First-principles data

At the harmonic transition-state theory on RPBE//rev-vdW-DF2 level, the reaction Ru(C2H5)Cp(CO)2* → Ru(CH3CH)Cp(CO)2* + H* on Ru(0001) precovered with 5.0 O per nm² (1.59 nm² cell) (remark: may be too fast, as any rise to the separated fragments isn't counted) shows a log10 of the reaction probability per collision from the gas (300 °C, if the layer doesn't block it) of -14.5. At the harmonic transition-state theory on RPBE//rev-vdW-DF2 level, the reaction HCl* → Cl* + H* on Al-terminated θ-CuAl2(001) precovered with 9.6 Cl per nm² (1.46 nm² cell) (remark: the layer has a lower arrangement that the search missed; the surface itself rearranges; may include a further rebuilding of the surface; any barrier to entering the layer is left out) shows a log10 of the reaction probability per collision from the gas (300 °C, if the layer doesn't block it) of -10.7. At the harmonic transition-state theory on RPBE//rev-vdW-DF2 level, the dissociation of adsorbed AlH2(Me-amd) into adsorbed AlH2 and adsorbed Me-amd on Al/Ir-terminated IrAl(110) (Me-amd: N,N'-dimethylacetamidinate) (remark: the barrier may be far too high, as the path may not begin at the reactant's lowest pose; DFT didn't follow the whole path) shows a log10 of the reaction probability per collision from the gas (300 °C) of -2.4. At the harmonic transition-state theory on RPBE//rev-vdW-DF2 level, the reaction Mo(CH2CHCH2)Cp(CO)2* → MoCp(CO)2* + CH2CHCH2* on Mo(110) precovered with 4.6 H per nm² (1.75 nm² cell) (remark: only an estimate, as no saddle converged; may be too fast, as any rise to the separated fragments isn't counted) shows a log10 of the reaction probability per collision from the gas (300 °C, if the layer doesn't block it) of 0.0. At the harmonic transition-state theory on r2SCAN+rVV10//rev-vdW-DF2 level, the reaction Rh(CH2CHCH2)3* → Rh(CH2CHCH2)2(CH2CHCH)* + H* on Rh(111) precovered with 5.1 H per nm² (1.57 nm² cell) (remark: the same calculation in rev-vdW-DF2 missed its lab check on clean surfaces' barriers; any barrier to entering the layer is left out; the slab's lower magnetic state isn't used; may be too fast, as any rise to the separated fragments isn't counted) shows a log10 of the reaction probability per collision from the gas (300 °C, if the layer doesn't block it) of 0.0. According to harmonic transition-state theory on rev-vdW-DF2, the reaction Ir(EtCp)(chd)* → Ir(cyclo[C(CHCH3)CHCHCHCH])(chd)* + H* on Ir(111) precovered with 5.0 O per nm² (1.61 nm² cell, chd: 1,3-cyclohexadiene) (remark: this method missed its lab check on clean surfaces' barriers; any barrier to entering the layer is left out; may be too fast, as any rise to the separated fragments isn't counted) has a log10 of the reaction probability per collision from the gas (300 °C, if the layer doesn't block it) of 0.0. According to harmonic transition-state theory on RPBE//rev-vdW-DF2, the reaction Ti(N(CH3)2)2Cl2* → Ti(N(CH3)2)Cl2* + N(CH3)2* on Si-terminated C54-TiSi2(111) precovered with 17.6 Si per nm² (1.36 nm² cell) (remark: the layer has a lower arrangement that the search missed; the saddle has no imaginary mode on a rigid slab; counts from the reactant's rearranged layer; the search may have missed a lower arrangement of the layer; DFT didn't follow the whole path) has a log10 of the reaction probability per collision from the gas (300 °C) of -13.7. At the harmonic transition-state theory on rev-vdW-DF2 level, the reaction Si3H8* → SiH3SiH2SiH2* + H* on Co/Si-terminated CoSi(100) (remark: this method missed its lab check on barriers; it probably has a faster way to split; no saddle was found on the path) shows a log10 of the reaction probability per collision from the gas (300 °C) of 0.0. According to harmonic transition-state theory on optB88-vdW//rev-vdW-DF2, the reaction NiCp2* → Ni(Cp)* + (Cp)* on Ni/Si-terminated NiSi(111) precovered with 1.9 (Cp) per nm² (1.54 nm² cell) (remark: the same calculation in rev-vdW-DF2 missed its lab check on clean surfaces' barriers; any barrier to entering the layer is left out; DFT didn't follow the whole path; may be too fast, as any rise to the separated fragments isn't counted) has a log10 of the reaction probability per collision from the gas (300 °C, if the layer doesn't block it) of -3.0. At the harmonic transition-state theory on optB88-vdW//rev-vdW-DF2 level, the reaction SiH3Cl* → SiH2Cl* + H* on Si-terminated CoSi2(111) precovered with 5.4 SiCl per nm² (1.12 nm² cell) (remark: the same calculation in rev-vdW-DF2 missed its lab check on clean surfaces' barriers; any barrier to entering the layer is left out; DFT didn't follow the whole path) shows a log10 of the reaction probability per collision from the gas (300 °C, if the layer doesn't block it) of -5.7. At the harmonic transition-state theory on rev-vdW-DF2 level, H2O* dissociation into OH* and H* on Al-terminated RuAl(100) with 20.5 preadsorbed O atoms per nm² (1.07 nm² cell) (remark: this method missed its lab check on clean surfaces' barriers; the layer has a lower arrangement that the search missed; the barrier may be too high, as the path starts above the reactants' lowest state; the surface itself rearranges; the layer rearranges into a higher form than its reference, and a lower one may exist; may include a further rebuilding of the surface) shows a log10 of the reaction probability per collision from the gas (300 °C, if the layer doesn't block it) of -10.8. According to harmonic transition-state theory on rev-vdW-DF2, the reaction AlHI2* → AlHI* + I* on Al/Rh-terminated RhAl(110) (remark: this method missed its lab check on barriers) has a log10 of the reaction probability per collision from the gas (300 °C) of 0.0. At the harmonic transition-state theory on rev-vdW-DF2 level, decomposition of adsorbed Al(CH2CHCH2)I2 to adsorbed AlI2 and adsorbed CH2CHCH2 on Al/Co-terminated CoAl(110) (remark: this method missed its lab check on barriers; only an estimate, as no saddle converged) shows a log10 of the reaction probability per collision from the gas (300 °C) of 0.0. According to harmonic transition-state theory on r2SCAN+rVV10//rev-vdW-DF2, the reaction N2* → 2 N* on Si-terminated tetragonal MoSi2(112) precovered with 16.9 Si per nm² (1.24 nm² cell) (remark: the same calculation in rev-vdW-DF2 missed its lab check on clean surfaces' barriers; the layer has a lower arrangement that the search missed; the surface itself rearranges; counts from the reactant's rearranged layer) has a log10 of the reaction probability per collision from the gas (300 °C) of -7.6.